crystal, case, method, remark, ¹⁹⁹Hg isotropic hyperfine coupling constant A_iso [MHz], anisotropic ¹⁹⁹Hg hyperfine constant b (A∥ = a + 2b) [MHz]
sapphire (Al2O3), "mercury on the aluminum site (Hg_{Al}), charge +2, spin 1/2, about C1 symmetry, nucleus: Hg with 6 O at 2.00 to 2.18 Å, part of the defect, 2.18 Å from the atom with the most spin", PBEsol on HSE06 geometries, the isotropic part lacks core polarization, -488, 105